crystal, space group, functional, result
Ag2FeSiO4, Pc, PBE+U, lattice parameter along the a axis 5.632 angstrom; b lattice parameter 5.709 angstrom; length of lattice vector c 8.723 angstrom; angle β between the conventional lattice vectors a and c 128.0 degrees
Ba4V2O9, P6_3/m, PBE+U, lattice parameter along the a axis 5.923 angstrom; length of lattice vector c 16.49 angstrom
YCrTeO6, P-31c, PBE+U, lattice parameter along the a axis 5.187 angstrom; length of lattice vector c 9.802 angstrom
ordered HgSe0.25Te0.75, P-43m, DFT (PBE), lattice parameter along the a axis 6.562 angstrom; ρ 7.429 g/cc; mean nearest-neighbour distance 2.800 angstrom; minimum first-shell distance around Se 2.758 angstrom; maximum first-shell bond length around selenium 2.758 angstrom